Calculated properties

ωB97M-V//r2SCAN+rVV10 predicts that Ta(NMe2)5 adsorbed on bare AlN(10-10) (coverage 0.59 per nm², intact) (remark: not checked against measurements; partly dissociated, with a bond stretched by over 18%; at best metastable, as a reacted form is lower in r2SCAN+rVV10) has an adsorption energy (negative if bound) of -3.48 eV.